First-principles data

HSE gives a neutral Zn vacancy (site 1 of 7) in ordered Cd<sub>0.125</sub>Zn<sub>0.875</sub>Se<sub>0.125</sub>Te<sub>0.875</sub> (space group #1) (vs. pure elements, 32 atoms/cell) (remark: doubtful: it includes the strain energy of another functional's geometry) an energy of formation of 3.2 eV.
MS-PBEl gives neutral Ni on the Pd site in SnNiPdTi (space group #216) (calculated in a cell of 32 atoms) an electronic density of states near the Fermi level (within about 0.4 eV) of 0.601 states/eV per atom.
LDA gives NiCsC<sub>2</sub>N<sub>2</sub>Br (space group #139) a maximum local spin moment of 1.438 μ_B.
GGA-PBEsol gives a film with its surfaces parallel to the (100) planes of MoB (t ≈ 8 Å, outermost Mo atoms replaced with Ta) a computed band gap of 0.0 eV.
rVV10 predicts that a substitutional As impurity at the S site in TiHf<sub>2</sub>SSe<sub>5</sub> (space group #156) (1 out of 4) has a substitutional energy of 2.5 eV.
HSE gives the (110) surface of Fe2Pt3Ni (space group P4/mmm) (3.8 Å film) (remark: doubtful: the run may have ended in a false, metastable or unconverged electronic or spin state) a magnetic moment per atom of 1.5 μ_B/atom.
r²SCAN+rVV10 predicts that a sheet of PdSeICl (space group P-1) (2 layers) (remark: doubtful: the cells may differ in a second way, such as a distortion that only some of them made, so their differences needn't come from the stated change) has an ionization potential (IP) of 6.0 eV.
r²SCAN predicts that neutral Pt on the Rh site in PtRh<sub>4</sub> (space group #87) (calculated in a cell of 30 atoms) has a mean outward relaxation of the nearest neighbours around the defect of 0.017 Å and a largest atomic shift in the host crystal of 0.021 Å.
MS-PBEl gives a (001)-oriented surface of AuSr<sub>2</sub> (space group #58) (film 9.0 angstroms in thickness) a work function Φ of 2.5 eV.
HSEsol+SOC predicts that a (100)-oriented surface of VAuAg<sub>2</sub>S<sub>4</sub> (space group #121) (film 8.3 angstroms in thickness) (remark: doubtful: this k-mesh is coarse for a metal) has an ionization potential (IP) of 6.2 eV.
r²SCAN gives a neutral Se vacancy in LaSrTeSe (space group #160) (vs. pure elements, 28 atoms/cell) an energy of formation of 5.1 eV.
rVV10 predicts that MoO<sub>2</sub>Cl<sub>2</sub> (space group #9) has a hole conductivity effective mass (directional harmonic mean) of 2.097 m_0.
PET-OMat-S (machine-learned potential) gives the (110) surface of YZrCo2 (space group P4/mmm) (4.5 Å film) an E<sub>surf</sub> of 1.2 J/m2.
HSE12 predicts that a (100)-oriented surface of Zn<sub>2</sub>LaMg<sub>2</sub> (space group #139) (film 8.6 angstroms in thickness) has an electronic density of states near the Fermi level (within about 0.2 eV) of 0.560 states/eV per atom.
r²SCAN predicts that a (010)-oriented surface of CdAuKS<sub>2</sub> (space group #13) (film 5.3 angstroms in thickness) has an ionization potential (IP) of 5.0 eV.
HISS gives a (110) film of Ti2TaMo3 (about 9 Å thick) an electronic density of states near the Fermi level (within about 0.2 eV) of 0.701 states/eV per atom.
GGA-PBEsol predicts that the (110) surface of La2AsSb (space group P4/mmm) (18.9 Å film) has an electronic density of states near the Fermi level (within about 0.2 eV) of 0.097 states/eV per atom.
PET-OMat-S (machine-learned potential) gives a substitutional In impurity at the Ga site in AlGaBa (space group #129) (1 out of 8) a substitutional energy of 0.2 eV.
vdW-DF3-opt2 gives a film with its surfaces parallel to the (100) planes of Zn<sub>2</sub>Mg<sub>2</sub>Ca<sub>3</sub> (thickness ≈ 11 Å, indices referred to the ordered cell) a work function Φ of 3.4 eV.
WC predicts that Zn<sub>3</sub>Ni<sub>2</sub>Pd (space group #123) has an electronic density of states near the Fermi level (within about 0.2 eV) of 0.332 states/eV per atom.
WC predicts that Pd<sub>3</sub>Co<sub>11</sub> (space group #156) has an electronic density of states near the Fermi level (within about 0.4 eV) of 0.936 states/eV per atom, a DOS spin polarization near E<sub>F</sub> of -56.43 % and a maximum local spin moment of 1.731 μ_B.
r²SCAN gives a neutral native In interstitial in ordered In<sub>0.25</sub>Ga<sub>0.75</sub>As (space group #6) (calculated in a cell of 32 atoms) (remark: doubtful: a label or description may not fit the structure that was computed) a largest atomic shift in the host crystal of 2.511 Å.
GGA-PBEsol predicts that a (100)-oriented surface of SnPtRhSc (space group #119) (film 6.3 angstroms in thickness) has an E<sub>surf</sub> of 1.6 J/m2.
HISS predicts that neutral Y on the Zn site in ZnInYS<sub>3</sub> (space group #63) (calculated in a cell of 36 atoms) (remark: doubtful) has a computed largest spacing between adjacent energy levels near the Fermi level of 0.812 eV.
GGA-PBEsol predicts that Ag<sub>3</sub>Au<sub>2</sub> (space group #12) has an electronic density of states near the Fermi level (within about 0.4 eV) of 0.256 states/eV per atom.
HSE predicts that a sheet of TlNbOBr4 (space group C2) (2 layers) has a computed smallest direct gap of 2.249 eV.
r²SCAN gives CoScBN (space group #129) an electronic density of states near the Fermi level (within about 0.4 eV) of 0.331 states/eV per atom.
r²SCAN gives LuSi<sub>2</sub>NbO<sub>8</sub> (space group #82) a computed largest spacing between adjacent energy levels near the Fermi level of 3.110 eV and a computed gap between the highest occupied and lowest unoccupied levels of 3.110 eV.
GGA-PBEsol predicts that the (110) surface of Ca4Mg (space group I4/m) (20.3 Å film) has a work function Φ of 2.9 eV.
r²SCAN+SOC predicts that a 2D form of NbZr<sub>2</sub>Se<sub>6</sub> (space group #12) (1L) has a work function Φ of 5.2 eV.
PET-OMat-S (machine-learned potential) gives a (010)-oriented surface of HgCd<sub>2</sub>SeTe<sub>2</sub> (space group #36) (film 3.9 angstroms in thickness) an E<sub>surf</sub> of 0.1 J/m2.
r²SCAN predicts that Co2AgSn4 (space group R-3m) has an electronic density of states near the Fermi level (within about 0.2 eV) of 0.507 states/eV per atom.